MnGe2 in No. 140, point defect Zn(Mn), 1-in-8 replacement | r2SCAN (remark: doubtful: the cells may differ in a second way, such as a distortion that only some of them made, so their differences needn't come from the stated change) | lattice parameter a: 6.034 Å | cell parameter along the c axis: 5.056 Å | mean distance between the dopant and its 10 nearest neighbours: 2.698 Å | ΔV/V (per-atom volumes): 2.574 %
CoBaS2O8 in No. 12 | r2SCAN | largest on-site spin moment: 2.738 Bohr magnetons | optical transition energy (median): 12.39 eV
ZnPt2SrGe in No. 119, (100) surface plane, 8.7 Å thick | r2SCAN | mean nearest-neighbour (NN) spacing: 2.623 Å | slab thickness between the outermost nuclei: 6.771 Å | closest atom–atom distance: 2.424 Å
CaAu10Ag2 in P-1, Li substituting for Ag, 1 in 4 | r2SCAN | substitutional energy: -1.1 eV
Rh6ZrSc5 in No. 12, point defect Pd(Rh) (next to 6 Sc and 2 Zr), 1-in-18 replacement | r2SCAN+SOC (remark: doubtful: it includes the strain energy of another functional's geometry) | substitutional energy: 0.4 eV
HfRhCoIn in I-4m2, Cu substituting for Co, 1 in 8 | r2SCAN | electronic density of states near the Fermi level (within about 0.4 eV): 0.367 states/eV per atom | spin polarization near EF: 14.57 % | total spin magnetic moment of the cell: 1.847 Bohr magnetons | largest on-site spin moment: 1.529 Bohr magnetons
ZnCa2TeO6 in No. 146, point defect In(Ca) (site 1 of 2), 1-in-6 replacement | r2SCAN (remark: doubtful: it includes the strain energy of another functional's geometry) | substitutional energy: 4.9 eV
ZnLa2N2 in No. 139 | r2SCAN | lattice parameter a: 3.771 Å | cell parameter along the c axis: 12.72 Å
PbRhHfLi in No. 216 | HSE06 | calculated band-gap energy: 1.6 eV
Zr2B in R3m, (11-20) surface, 4.8 Å film | HSE06 (remark: doubtful: the cells may differ in a second way, such as a distortion that only some of them made, so their differences needn't come from the stated change) | electronic density of states near the Fermi level (within about 0.2 eV): 0.730 states/eV per atom
W15Li in No. 166, small pair separation | HSE06 | electronic density of states near the Fermi level (within about 0.4 eV): 0.376 states/eV per atom
In3AlCd2O8 in No. 166 | TPSS (remark: doubtful: it includes the strain energy of another functional's geometry) | energy relative to the composition-weighted average of CdIn2O4 and CdAl2O4 in their Fd-3m forms: 29.19 meV/atom
Sc4Ga3Ge in Pmm2, neutral Ge-on-Sc antisite (next to 6 Ga and 1 Ge), 32-atom cell | SOGGA11 | electronic density of states near the Fermi level (within about 0.4 eV): 0.678 states/eV per atom
AlGa2InO6 in No. 148, (11-20) surface plane, 7.8 Å thick | HSE06 | calculated Eg^dir: 3.800 eV
PdCo in No. 11 | BEEF-vdW | calculated band-gap energy: 0.0 eV; vs experiment: Pd0.5Co0.5 (alloy): band gap = 0 eV (metallic, no gap)
ZnSrOTe in No. 36, (100) surface plane, 6.4 Å thick | HSE06 | calculated Eg^dir: 3.100 eV
YPdSn in P-62m, Zr substituting for Y, 16.7% Zr | r2SCAN | lattice parameter a: 7.459 Å | cell parameter along the c axis: 3.988 Å | mean distance between the dopant and its 11 nearest neighbours: 3.105 Å | ΔV/V (per-atom volumes): -1.569 %
Zn4Ni3Pt in No. 47, point defect H(i)⁰, 32-atom supercell, referenced to the pure elements | PBEsol | energy of formation: 0.3 eV
CdZn2Te3 in P3m1, Br substituting for Te (site 1 of 6), 1 in 18 | r2SCAN | calculated widest DOS gap near the Fermi level EF: 0.990 eV | calculated E_gap (HOMO-LUMO): 0.000 eV
Mo5Ta in No. 164, (10-10) surface plane, 11.6 Å thick | r2SCAN | γ_surf: 3.2 J/m2
Na2Li2IrO4 in C2/m, neutral O vacancy (4-fold site), 27-atom cell | HSE06 | calculated E_gap (HOMO-LUMO): 0.788 eV | total spin magnetic moment of the cell: 3 Bohr magnetons | largest on-site spin moment: 0.633 Bohr magnetons
Mo7W5 in No. 10, point defect Vac(W)⁰ (site 4 of 4), supercell of 24 atoms, under molybdenum-rich conditions | r2SCAN | energy of formation: 3.4 eV
Ga3In3PSb5 in No. 25, point defect P(Sb)⁰ (site 1 of 3), 24-atom supercell, referenced to the pure elements | SevenNet-0 (machine-learned potential) | energy of formation: -0.1 eV
Y5Si3 in P63/mcm, Au substituting for Si, 1 in 12 | SevenNet-l3i5 (machine-learned potential) | substitutional energy: 0.1 eV